Computed values

[r²SCAN+rVV10] C4H2O4Pb (space group No. 14): valence-band hole effective mass at an angle of 3° to the reciprocal axis a* = 3.5 mₑ, hole effective mass at 3° from the c axis = 5.8 mₑ, effective hole mass parallel to b = 10 mₑ
[r²SCAN+rVV10] CrSeBr (space group Pmmn): magnetization = 0.49 T
[r²SCAN+U] 6H-perovskite Ba3FeIr2O9: bulk modulus B = 138 GPa
[r²SCAN+rVV10 shifted to the HSE06 gap] GaPBr (space group R-3m): n(E ⊥ c) at 589 nm = 2.62, refractive index at 589 nm for light polarized along c = 2.72
[DFT (r2SCAN)] Sc4ZnS2 (space group No. 63): calculated energy gap = 0.00 eV
[r²SCAN+rVV10] Ca2InBi3 (space group C2/c): ħω_p (intraband, unscreened) = 3.60 eV, smallest principal value of unscreened ħω_p = 2.41 eV, lowest plasmon frequency = 12.84 eV, −ε′/ε″ (633 nm) = 0.50, solar absorptivity of the opaque material = 37 %, daylight transmittance of a 10 nm film = 31 %
[DFT (r2SCAN)] MnGa2 (space group P4/mmm): net magnetic moment μ = 0.00 μ_B/atom
[DFT (r2SCAN)] Sc11Ir4Sn9 (space group No. 65): mean atomic volume = 20.8 A^3/atom
[DFT (r2SCAN)] Sc6Ru5In (space group No. 71): electric field gradient Vzz at In = 4.61 ×10²¹ V/m², asymmetry parameter of the electric field gradient at In = 0.12, magnitude of CQ(In) = 86.0 MHz, max. NQR freq. (In) = 14.3 MHz
[r²SCAN+rVV10] Fr2ZrI6 (space group No. 225): formation energy relative to the convex hull = 0.0 meV per atom, calculated density = 5.42 g/cm^3, formation energy with SOC = -1.440 eV atom⁻¹
[DFT (r2SCAN)] CuZnF6 (space group R-3): copper 3d occupation number per atom = 8.6, centre of gravity of the occupied Cu 3d states with respect to the Fermi energy = -3.92 eV, zinc 3d occupation number per atom = 9.8, centre of gravity of the occupied Zn 3d states with respect to the Fermi energy = -4.04 eV, fluorine 2p occupation number per atom = 5.6, centre of gravity of the occupied F 2p states with respect to the Fermi energy = -2.36 eV
[DFT (r2SCAN)] Sc3Ir3Ge2Si (space group No. 189): minimum iridium–silicon bond distance d_min = 2.48 angstrom, minimum iridium–germanium bond distance d_min = 2.58 angstrom, minimum scandium–silicon bond distance d_min = 2.75 angstrom
[r²SCAN+rVV10] Cs3Y2PuTe6 (space group No. 12): depth of the other spin channel's band edge below the valence band maximum = 0.44 eV, onset of opposite-spin states above the bottom of the conduction band = 0.60 eV
[r²SCAN+rVV10] La4GaNTe (space group No. 63): minimum lanthanum–nitrogen bond distance d_min = 2.48 angstrom, minimum lanthanum–gallium bond distance d_min = 3.16 angstrom, minimum lanthanum–tellurium bond distance d_min = 3.24 angstrom
[DFT (r2SCAN)] Ba9Sr4Ca2 (space group No. 164): shear modulus = 5.6 GPa, Young's modulus (Y) = 14.2 GPa, Poisson's ratio ν = 0.27, calculated density = 3.03 g/cm^3, bulk modulus B = 10.2 GPa, universal anisotropic index = 3.0
[DFT (r2SCAN)] ordered Hf0.5Ti0.5Ni2 (space group No. 216): bulk modulus B = 197 GPa